{"formula": "ordered BeTe0.25S0.75", "sg": "Pm", "xc": "r2SCAN+rVV10", "lattice constant a [Å]": 6.182, "lattice constant b [Å]": 3.603, "lattice constant c [Å]": 6.751, "density [g/cm³]": 2.994, "mean distance to the nearest neighbour [Å]": 2.138, "β of the conventional cell [°]": 106.6}